First-principles data

compound	symmetry	functional	resistivity at 300 K [μΩ cm]
Y3RhIn2Al3	P-62m, #189	r2SCAN	25.6